First-principles data

We ran r2SCAN on Ca2Ir3Al [No. 166] and found that its volumetric mass density is 10.64 g cm⁻³, its ΔE vs. competing phases is 2 meV/atom, its crystal binding energy relative to isolated atoms is 5.50 eV atom⁻¹ and its D(EF) is 0.62 per eV per atom.

We ran r2SCAN+rVV10 on Rb2KLuBr6 [P21/c] and found that its volumetric mass density is 4.00 g cm⁻³, its ΔE vs. competing phases is 8 meV/atom and its crystal binding energy relative to isolated atoms is 3.66 eV atom⁻¹.

When vanadium ferrite (Fe2VO4) [No. 44] is calculated with HSE06, the HSE06 band gap is 0.57 eV.

When Mn2Be3Si [P63/mmc] is calculated with r2SCAN, the mean atomic volume is 9.5 Å^3/atom.